{"formula": "reaction Al(hfac)I* → Al(hfac)* + I* on Al/Cu-terminated η2-CuAl(001) (axes b < c < a)", "case": "hfac: hexafluoroacetylacetonate", "xc": "rev-vdW-DF2", "TS Al···I distance (bond cleavage) [Å]": 3.17, "magnitude of the imaginary vibrational wavenumber at the saddle point, slab kept rigid [1/cm]": 22, "net Bader charge on the adsorbate in the activated complex [e]": -1.92, "ZPVE correction to the forward barrier height [eV]": -0.02}